DFT results

| Compound | Symmetry | Case | Method | Remark | Isotropic hf interaction constant a of ⁶⁹Ga [MHz] | ⁶⁹Ga anisotropic hyperfine parameter b (A∥ = a + 2b) [MHz] |
|---|---|---|---|---|---|---|
| beta-gallia | #12 | C replacing O adjacent to H in an interstitial position, charge 0, spin 1/2, on the O site with 3 Ga at a mean 1.91 Å, about Cs symmetry, nucleus: Ga with 3 O at 1.84 to 1.88 Å and 1 C at 1.91 Å, 1.91 Å from the atom with the most spin | PBEsol on HSE06 geometries | this charge is never the stable one; the isotropic part lacks core polarization | -132 | 2.95 |